DFT results

formula	space group	method	result
YInAlSb3	I4mm	DFT (PBEsol)	density 6.202 g/cm³; mean distance to the nearest neighbour 2.873 Å; lattice constant a 4.172 Å; lattice constant c 18.33 Å; mean distance from the Sb site to its first shell of neighbours 2.996 Å
ScB7N8	Amm2	rev-vdW-DF2	density 2.655 g/cm³; mean distance to the nearest neighbour 1.482 Å; lattice constant a 2.578 Å; lattice constant b 12.02 Å; lattice constant c 9.391 Å; mean distance from the Sc site to its 3 nearest neighbours 1.882 Å
SiSnGe2O8	Cmmm	DFT (PBEsol)	density 6.010 g/cm³; mean distance to the nearest neighbour 1.861 Å; lattice constant a 6.235 Å; lattice constant b 6.347 Å; lattice constant c 5.866 Å; mean distance from the Si site to its 6 nearest neighbours 1.815 Å
Ru3NiSi8	R-3m	DFT (PBEsol)	density 5.665 g/cm³; mean distance to the nearest neighbour 2.391 Å; lattice constant a 3.823 Å; lattice constant c 40.76 Å; mean distance from the Ru site to its 8 nearest neighbours 2.442 Å
SrZrRu2Si2	P4mm	DFT (PBE)	density 5.848 g/cm³; mean distance to the nearest neighbour 2.615 Å; lattice constant a 4.155 Å; lattice constant c 7.189 Å; mean distance from the Zr site to its 9 nearest neighbours 2.894 Å
ordered InAs0.25Sb0.75	Amm2	DFT (PBEsol)	density 5.662 g/cm³; mean distance to the nearest neighbour 2.734 Å; lattice constant a 4.534 Å; lattice constant b 9.072 Å; lattice constant c 12.83 Å; mean distance from the In site to its 4 nearest neighbours 2.778 Å
AlBP2	C2/m	rev-vdW-DF2	density 2.834 g/cm³; mean distance to the nearest neighbour 2.003 Å; lattice constant a 10.80 Å; lattice constant b 3.262 Å; lattice constant c 7.245 Å; β of the conventional cell 113.6 °
ScB2N3	P63/mcm	rev-vdW-DF2	density 2.269 g/cm³; mean distance to the nearest neighbour 1.554 Å; lattice constant a 4.860 Å; lattice constant c 7.771 Å; mean distance from the Sc site to its 3 nearest neighbours 2.028 Å